Calculated properties

Cu3C in P6322; DFT (r2SCAN); density 7.714 g/cm³; mean distance to the nearest neighbour 1.954 Å; lattice constant a 4.665 Å; lattice constant c 4.628 Å; mean distance from the C site to its 6 nearest neighbours 1.954 Å
HfNb2TaN4 in P3m1; PET-OMat-S (machine-learned potential); formation energy -1.25 eV per atom
Nb2Co in I4/mcm; hybrid DFT (HSE06); volume 15.2 Å³ per atom
Y3Pd2Ga in P4/mmm; DFT (PBEsol) (remark: doubtful); resistivity from phonons at 300 K (along c) 38.06 μΩ cm
InSc2Zr in P4/mmm; DFT (PBEsol) (remark: without LO-TO splitting); highest zone-center phonon frequency 213 cm⁻¹
MgLu2SiO6 in R-3; BEEF-vdW; mean electron effective mass 0.40 electron masses
HfZr3Sb2 in P1; DFT (PBEsol); formation energy -0.66 eV per atom
LaOH in R-3m, with the lattice vectors of AcOH; DFT (PBEsol) (remark: without LO-TO splitting); highest zone-center phonon frequency 722 cm⁻¹
CdMg3O4 in P-4m2; hybrid DFT (HSE06); formation energy -2.25 eV per atom
K3Na6AsP2 in Immm; DFT (PBEsol); mean electron effective mass 0.10 electron masses
CoAuIn4 in P4/mmm; DFT (PBEsol); density of states within about 0.2 eV of the Fermi level 0.587 states/eV per atom; shear modulus (Hill average) 32.23 GPa; Young's modulus (Hill average) 86.22 GPa; elastic constant C11 127.4 GPa; elastic constant C12 69.60 GPa; elastic constant C13 69.00 GPa
AuAg in Pmma; HSE12s; theoretical band gap 0.00 eV